Formula	Symmetry	Case	Theory	Result
perovskite SnCaO3	-	phosphorus incorporated on the oxygen sublattice (next to 2 Ca and 2 Sn), 1 out of 24	HSE06 hybrid DFT	substitutional energy 6.90 eV
Fe2AgS3	P21/c	-	HISS	computed VBM–CBM gap 0.00 eV
monoclinic intermetallic BaAu8Cu4	No. 12	neutral gold-on-copper antisite, vs. pure elements, 26 atoms/cell	r2SCAN meta-GGA	energy of formation -0.02 eV
monoclinic cobalt manganese sulfide CoMnS3(010) surface	No. 11	t_film = 9.8 Å	PBEsol+DMFT	computed VBM–CBM gap 0.00 eV